## Y5PtCu2 (space group I4/mcm)
r²SCAN results
states at Fermi level with spin-orbit coupling: 0.96 per eV per atom
cohesive energy with spin-orbit coupling: 4.62 eV/atom